{"formula": "α-cristobalite SiO2(101) surface with 4.9 single silanol groups per nm²", "case": "band of the rock of CH3 bonded to N (mixed with the antisymmetric deformation of CH3 bonded to N; Si-N stretch of N bonded to two C and Si; the highest in wavenumber of 4 such; one mode per cell) at the reacting site after the step O-SiMe3* + SiH(NMe2)3 → O-SiH(NMe2)2* + SiMe3(NMe2) (earlier: SiMe3(NMe2) binds at O-H and loses NMe2 as HNMe2), simulation cell of 1.6 nm²", "xc": "rev-vdW-DF2", "remark": "not checked against measurements; the product may have lower forms", "I_IR per cell (E ⊥ surface) [km/mol]": 8.5}